{"compound": "Y2VO5", "space_group": "C2/c", "system": "Nb substituting for V, 1 in 4", "method": "AM05", "remark": "doubtful: it includes the strain energy of another functional's geometry", "substitution energy [eV]": 0.37}
{"compound": "CuRu2PtZn", "space_group": "C2/c", "method": "PET-OMAD-S (machine-learned potential)", "energy of formation [eV per atom]": 0.07}
{"compound": "Ir2In5", "system": "slab cut parallel to the (001) plane, ca. 11 Å thick", "method": "HISS", "work function [eV]": 4.14}
{"compound": "(100)-oriented GdPtSi surface", "space_group": "I41md", "system": "slab thickness = 8.2 Å", "method": "HSE", "work function [eV]": 3.63}
{"compound": "MgAl2O4 spinel", "space_group": "Fd-3m", "system": "Y_Mg, substitution level 1/8", "method": "GGA-PBEsol", "substitution energy [eV]": 2.35}
{"compound": "BaIr2O6", "space_group": "P-31m", "system": "V_O⁰, cell size N_atoms = 27", "method": "HSE", "density of states within about 0.4 eV of the Fermi level [states/eV per atom]": 0.174}
{"compound": "BaMg2Ga6", "space_group": "Immm", "method": "HSE", "calculated band gap [eV]": 0.00}
{"compound": "(11-20)-oriented Mg2NiSi surface", "space_group": "P63/mmc", "system": "slab thickness = 8.2 Å", "method": "HISS", "remark": "doubtful: it includes the strain energy of another functional's geometry", "surface energy [J/m²]": 1.18}
{"compound": "Pb4Sn3S6Se", "space_group": "Cm", "system": "Cd_Pb (site 1 of 4), substitution level 1/12", "method": "optB88-vdW", "substitution energy [eV]": 0.26}
{"compound": "Mg2Pd5Al", "space_group": "Pbam", "method": "optB88-vdW", "density of states within about 0.4 eV of the Fermi level [states/eV per atom]": 0.229}
{"compound": "Zr6Al2P", "space_group": "P-62m", "method": "HISS", "calculated band gap [eV]": 0.00}
{"compound": "beta-MgMoO4", "system": "Cu_Mg (site 1 of 2), substitution level 1/4", "method": "r²SCANh", "calculated gap between filled and empty levels [eV]": 2.466, "net spin moment of the cell [μB]": 1, "largest spin moment on one atom [μB]": 0.779}
{"compound": "Zn2SnGeAs4", "space_group": "I-4", "system": "Pb_Sn, substitution level 1/5", "method": "HSE", "calculated widest gap near the Fermi level [eV]": 0.737, "calculated gap between filled and empty levels [eV]": 0.737}
{"compound": "InPd4BiSb2", "space_group": "Imm2", "method": "PET-MAD-S 1.6 (machine-learned potential)", "shear modulus (Hill average) [GPa]": 18.90, "Young's modulus (Hill average) [GPa]": 53.19, "highest zone-centre vibration of the computed cell [cm⁻¹]": 193.0, "energy of mixing from InPd4Sb3 and InPd4Bi3 in the Imm2 structure [meV/atom]": 6.068, "Poisson's ratio (Hill average)": 0.407, "longitudinal speed of sound in a polycrystal [km/s]": 3.507}
{"compound": "Nb4Mo3Cr", "space_group": "P4/mmm", "system": "substitutional vanadium impurity at the niobium site (8-fold site), substitution level 1/16", "method": "r²SCAN", "substitution energy [eV]": 0.18}
{"compound": "(010)-oriented Fe5Ni surface", "space_group": "C2/m", "system": "slab thickness = 14.6 Å", "method": "EAM (force field)", "remark": "not the ground state", "surface energy [J/m²]": 1.71}